DFT (r2SCAN) predicts that BaZn₂Si₂O₇ (Cmcm, #63) (600 K) has a phonon frequency below which 50% of the heat is carried of 49 cm-1 and a phonon frequency below which 90% of the heat is carried of 155 cm-1. r2SCAN+rVV10 predicts that IrSbS₄ (C2/m, #12) (600 K) has a phonon frequency below which 50% of the heat is carried of 72 cm-1 and a phonon frequency below which 90% of the heat is carried of 136 cm-1. DFT (r2SCAN) predicts that Zr3Ni3Sb4 (I-43d) (at 600 K) has a phonon frequency below which 50% of the heat is carried of 56 cm-1 and a phonon frequency below which 90% of the heat is carried of 126 cm-1. r2SCAN+rVV10 gives alpha-germanium monosulfide (600 K) a phonon frequency below which 50% of the heat is carried of 60 cm-1 and a phonon frequency below which 90% of the heat is carried of 126 cm-1. DFT (r2SCAN) gives double perovskite Sr₂TmRuO₆ (300 K) a phonon frequency below which 50% of the heat is carried of 61 cm-1 and a phonon frequency below which 90% of the heat is carried of 172 cm-1. r2SCAN+U+rVV10 gives V₃As₂O₉ (P4bm, #100) (600 K) a phonon frequency below which 50% of the heat is carried of 65 cm-1 and a phonon frequency below which 90% of the heat is carried of 256 cm-1. r2SCAN+U+rVV10 predicts that KMgTiCl6 (C2/c) (at 300 K) has a phonon frequency below which 50% of the heat is carried of 38 cm-1 and a phonon frequency below which 90% of the heat is carried of 130 cm-1. r2SCAN+U gives barium manganese zirconium oxide (Ba₄Mn₃ZrO₁₂) (R3̄m, #166) (300 K) a phonon frequency below which 50% of the heat is carried of 62 cm-1 and a phonon frequency below which 90% of the heat is carried of 263 cm-1.